Calculated properties

At the transition-state theory on r2SCAN+rVV10 level, the reaction HfCp(NMe2)3 → Hf(C5H5)(NMe2)2* + NMe2* (HfCp(NMe2)3 = (cyclopentadienyl)tris(dimethylamido)hafnium) at a full inhibitor layer of 1-octanethiol (bound by OctSH → C8H17S* + ½ H2; 6.1 per nm²), less one molecule per cell, on bare W(110) (1.48 nm² cell, gas at 10 Pa) (remark: not checked against measurements; from a constrained structure, not a true saddle; the final products' energy is unknown; the inhibitors move aside, over an unknown barrier; with estimated vibrations) shows a log10 of the net rate per site in s⁻¹, ignoring competing reactions (150 °C) of -103.6, a log10 of the net rate per site in s⁻¹, ignoring competing reactions (250 °C) of -85.2 and a log10 of the net rate per site in s⁻¹, ignoring competing reactions (350 °C) of -72.6.
According to transition-state theory on r2SCAN+rVV10, the reaction Ir(acac)3 → C15H20IrO6* + H* (by C-H scission; Ir(acac)3 = tris(acetylacetonato)iridium) on clean Ru(0001) surface (supercell area 1.57 nm², p_gas = 10 Pa) (remark: this method missed its lab check on sticking probabilities; assumes that the H is carried off; crowded by its periodic images; the adsorbed molecule has a nearly broken bond) has a log10 of the net rate per site in s⁻¹, ignoring competing reactions (150 °C) of -0.9, a log10 of the net rate per site in s⁻¹, ignoring competing reactions (250 °C) of 1.8, a log10 of the net rate per site in s⁻¹, ignoring competing reactions (350 °C) of 3.5 and a log10 of the net rate per site in s⁻¹, ignoring competing reactions (450 °C) of 3.9.
At the transition-state theory on rev-vdW-DF2//r2SCAN+rVV10 level, the reaction [C4H9S]* + MoO2Cl2 → Cl* + [C4H9S]MoO2Cl at a full inhibitor layer of butanethiol (bound by BuSH + F* → C4H9S* + HF; 4.2 per nm²) on amorphous HfO2 surface with 6.7 F atoms per nm² (supercell area 1.19 nm², p_gas = 10 Pa) (remark: not checked against measurements; an unconfirmed saddle; one patch of a glass that a learned potential made; the slab has a lower form; with estimated vibrations) shows a log10 of the net rate per site in s⁻¹, ignoring competing reactions (250 °C) of 2.9, a log10 of the net rate per site in s⁻¹, ignoring competing reactions (400 °C) of 2.2 and a log10 of the net rate per site in s⁻¹, ignoring competing reactions (550 °C) of 1.6.
According to transition-state theory on rev-vdW-DF2//r2SCAN+rVV10, the reaction Ru(tmm)(CO)3 → Ru(tmm)(CO)2* + CO (Ru(tmm)(CO)3 = tricarbonyl(trimethylenemethane)ruthenium) at a full inhibitor layer of (dimethylamino)trimethylsilane (bound by SiMe3(NMe2) → SiC3H9* + C2H6N*; 0.7 per nm²) on dried amorphous SiO2, with strained, exposed Si and 1.4 free OH per nm² (1.45 nm² cell, gas at 10 Pa) (remark: not checked against measurements; one patch of a glass that a learned potential made; the slab has a lower form; with estimated vibrations) has a log10 of the net rate per site in s⁻¹, ignoring competing reactions (150 °C) of -13.1, a log10 of the net rate per site in s⁻¹, ignoring competing reactions (250 °C) of -10.8 and a log10 of the net rate per site in s⁻¹, ignoring competing reactions (350 °C) of -9.2.
According to transition-state theory on rev-vdW-DF2//r2SCAN+rVV10, the reaction [C2H6N]* + RuCpEt(CO)2 → [C2H6N]Ru(C5H5)Et(CO)* + CO (RuCpEt(CO)2 = dicarbonyl(cyclopentadienyl)(ethyl)ruthenium) at a full inhibitor layer of bis(dimethylamino)dimethylsilane (bound by SiMe2(NMe2)2 → SiC4H12N* + C2H6N*; 1.1 per nm²) on pristine (100) surface of TiN (supercell area 1.78 nm², p_gas = 10 Pa) (remark: not checked against measurements; an unconfirmed saddle; its electronic state is in doubt; with estimated vibrations) has a log10 of the net rate per site in s⁻¹, ignoring competing reactions (150 °C) of -24.2, a log10 of the net rate per site in s⁻¹, ignoring competing reactions (250 °C) of -20.0 and a log10 of the net rate per site in s⁻¹, ignoring competing reactions (350 °C) of -17.1.